When the etch step CHF3(g) → CHF2 (on 2 Cu) + F (on 2 Cu) (CHF3 breaking its C-F bond) on bare copper (110) facet (surface unit cell of 1.08 nm²) is calculated with r2SCAN+rVV10, the Bader charge of the reacting Cu atom in the activated complex is 0.22 e, the Bader charge of the reacting C atom in the activated complex is 1.48 e and the Bader charge of the reacting F atom in the activated complex is -0.68 e.